Relaxed structures from a DFT study of Si on As's site next to Si on As's site in GaAs (F-43m)

They can include metastable forms, forms that only their symmetry keeps from distorting, and reference structures, such as a clean host or a free molecule. Many lattices were held, and may come from another functional. Learned potentials proposed many of the starting structures, and made any amorphous part.

A supercell with the defect (106 As, 108 Ga and 2 Si atoms, charge -1, net moment 1 μB), relaxed in HSE06:
216
Lattice="0 0 -17.0037 17.0042 0 0 0 -17.0043 0" pbc="T T T"
Ga 2.839 -8.487 -16.994
Ga 16.999 -5.674 -16.993
Ga 5.638 -0.055 -16.984
As 1.416 -15.592 -15.586
As 7.085 -15.593 -15.606
As 12.753 -15.587 -15.588
As 4.251 -12.76 -15.592
As 9.92 -12.752 -15.588
As 15.586 -12.752 -15.588
As 1.419 -9.919 -15.587
As 7.084 -9.919 -15.586
As 12.752 -9.922 -15.585
As 4.266 -7.079 -15.583
As 9.925 -7.091 -15.584
As 15.578 -7.09 -15.581
As 7.099 -4.266 -15.571
As 12.75 -4.252 -15.586
As 1.408 -4.248 -15.588
Si 4.274 -1.441 -15.614
As 9.915 -1.418 -15.589
As 15.589 -1.418 -15.587
Ga 0 -14.174 -14.177
Ga 5.668 -14.19 -14.18
Ga 11.333 -14.172 -14.171
Ga 2.838 -11.34 -14.174
Ga 8.497 -11.339 -14.172
Ga 14.171 -11.338 -14.17
Ga 0.002 -8.503 -14.168
Ga 5.663 -8.5 -14.169
Ga 11.335 -8.506 -14.169
Ga 2.838 -5.663 -14.175
Ga 8.51 -5.667 -14.171
Ga 14.163 -5.672 -14.166
Ga 5.637 -2.812 -14.224
Ga 11.331 -2.833 -14.171
Ga 16.999 -2.844 -14.163
Ga 2.843 -0.072 -14.238
Ga 8.488 -0.003 -14.173
Ga 14.17 -0.003 -14.172
As 4.241 -15.616 -12.781
As 9.916 -15.589 -12.756
As 15.589 -15.589 -12.755
As 1.419 -12.758 -12.757
As 7.079 -12.76 -12.757
As 12.753 -12.754 -12.753
As 4.251 -9.923 -12.751
As 9.916 -9.922 -12.752
As 15.588 -9.922 -12.752
As 1.418 -7.084 -12.754
As 7.087 -7.085 -12.752
As 4.265 -4.254 -12.758
As 1.414 -1.419 -12.756
As 7.084 -1.435 -12.76
As 12.752 -1.417 -12.753
As 12.749 -7.091 -12.748
As 9.925 -4.253 -12.747
As 15.578 -4.257 -12.747
Ga 2.837 -14.187 -11.352
Ga 2.839 -2.844 -11.351
Ga 5.668 -0.009 -11.355
Ga 8.498 -14.173 -11.339
Ga 14.171 -14.173 -11.338
Ga 0.003 -11.339 -11.337
Ga 5.666 -11.34 -11.338
Ga 11.334 -11.337 -11.337
Ga 2.835 -8.501 -11.337
Ga 8.498 -8.501 -11.337
Ga 14.171 -8.504 -11.334
Ga 0.002 -5.67 -11.335
Ga 5.663 -5.668 -11.339
Ga 11.335 -5.668 -11.332
Ga 8.501 -2.831 -11.339
Ga 14.167 -2.835 -11.333
Ga 0 -0.008 -11.339
Ga 11.333 0 -11.338
As 1.42 -15.592 -9.924
As 7.08 -15.59 -9.926
As 12.754 -15.587 -9.92
As 4.25 -12.759 -9.925
As 9.917 -12.754 -9.92
As 15.589 -12.755 -9.92
As 1.418 -9.92 -9.919
As 7.082 -9.921 -9.918
As 12.752 -9.92 -9.918
As 4.251 -7.086 -9.916
As 9.916 -7.086 -9.916
As 15.588 -7.086 -9.917
As 1.419 -4.251 -9.92
As 7.084 -4.252 -9.92
As 12.752 -4.253 -9.914
As 4.251 -1.42 -9.926
As 9.92 -1.417 -9.918
As 15.586 -1.419 -9.918
Ga 0.003 -14.172 -8.505
Ga 5.666 -14.173 -8.506
Ga 11.335 -14.171 -8.503
Ga 2.832 -11.337 -8.501
Ga 8.499 -11.336 -8.502
Ga 14.171 -11.336 -8.502
Ga 0.003 -8.501 -8.499
Ga 5.666 -8.5 -8.498
Ga 11.334 -8.501 -8.501
Ga 2.838 -5.664 -8.498
Ga 8.497 -5.666 -8.499
Ga 14.171 -5.668 -8.501
Ga 0.004 -2.834 -8.501
Ga 5.667 -2.834 -8.502
Ga 11.336 -2.833 -8.502
Ga 2.838 -0.005 -8.504
Ga 8.498 -0.001 -8.505
Ga 14.172 0 -8.503
As 4.251 -15.585 -7.088
As 9.918 -15.585 -7.088
As 15.589 -15.586 -7.087
As 1.418 -12.754 -7.085
As 7.083 -12.752 -7.086
As 12.753 -12.752 -7.087
As 4.25 -9.913 -7.08
As 9.917 -9.918 -7.084
As 15.588 -9.918 -7.083
As 1.419 -7.08 -7.079
As 7.08 -7.081 -7.078
As 12.753 -7.085 -7.084
As 9.92 -4.25 -7.087
As 4.251 -4.247 -7.077
As 15.586 -4.25 -7.086
As 1.42 -1.418 -7.083
As 7.085 -1.416 -7.085
As 12.754 -1.416 -7.088
Ga 11.339 -17.003 -5.673
Ga 2.835 -14.173 -5.665
Ga 8.499 -14.17 -5.668
Ga 14.174 -14.169 -5.67
Ga 0.004 -11.333 -5.666
Ga 5.666 -11.333 -5.666
Ga 11.335 -11.335 -5.668
Ga 2.837 -8.486 -5.651
Ga 8.499 -8.499 -5.665
Ga 14.171 -8.5 -5.666
Ga 0 -5.66 -5.664
Ga 11.333 -5.667 -5.666
Ga 2.84 -2.826 -5.651
Ga 8.502 -2.835 -5.666
Ga 14.169 -2.832 -5.67
Ga 0.003 0.001 -5.667
Ga 5.664 0.001 -5.666
Ga 5.669 -5.658 -5.648
As 7.088 -15.586 -4.253
As 12.753 -15.582 -4.256
As 15.591 -12.75 -4.252
As 4.251 -12.75 -4.253
As 9.917 -12.749 -4.253
As 12.754 -9.916 -4.251
As 12.753 -4.25 -4.251
As 9.927 -1.413 -4.259
As 15.581 -1.413 -4.256
As 1.42 -15.59 -4.249
As 1.419 -9.914 -4.246
As 7.081 -9.913 -4.248
As 4.241 -7.056 -4.224
As 9.917 -7.082 -4.249
As 15.589 -7.083 -4.248
As 1.415 -4.251 -4.245
As 7.086 -4.231 -4.246
As 4.269 -1.413 -4.246
Ga 14.166 -17.002 -2.836
Ga 0.004 -14.171 -2.835
Ga 5.664 -14.173 -2.835
Ga 11.339 -14.165 -2.836
Ga 2.838 -11.334 -2.829
Ga 8.498 -11.333 -2.833
Ga 14.172 -11.335 -2.834
Ga 0 -8.498 -2.826
Ga 5.669 -8.483 -2.824
Ga 11.333 -8.5 -2.834
Ga 8.488 -5.665 -2.831
Ga 14.17 -5.665 -2.831
Ga 2.844 -5.6 -2.763
Ga 5.639 -2.856 -2.781
Ga 11.332 -2.835 -2.833
Ga 17.002 -2.825 -2.838
Ga 2.84 -0.008 -2.826
Ga 8.513 0.001 -2.835
As 4.269 -15.593 -1.421
As 9.927 -15.579 -1.421
As 15.58 -15.582 -1.421
As 1.42 -12.755 -1.416
As 7.085 -12.753 -1.419
As 12.754 -12.749 -1.419
As 4.251 -9.911 -1.413
As 9.921 -9.92 -1.417
As 15.586 -9.92 -1.415
As 1.415 -7.08 -1.415
As 7.084 -7.077 -1.4
As 12.753 -7.085 -1.416
As 15.59 -4.25 -1.415
Si 4.275 -4.223 -1.391
As 9.915 -4.249 -1.416
As 1.412 -1.421 -1.413
As 7.102 -1.399 -1.436
As 12.752 -1.416 -1.418
Ga 17.002 -16.999 -0.008
Ga 2.84 -14.188 -0.008
Ga 8.502 -14.173 0.001
Ga 14.169 -14.169 -0.002
Ga 0.005 -11.337 0.001
Ga 5.667 -11.336 0
Ga 11.336 -11.336 -0.001
Ga 8.501 -8.5 -0.003
Ga 14.167 -8.505 0.001
Ga 11.331 -5.667 -0.001
Ga 5.637 -5.615 -0.023
Ga 2.84 -2.838 0.001
Ga 8.481 -2.834 -0.001
Ga 14.17 -2.834 0.001
Ga 11.332 -0.001 0.001
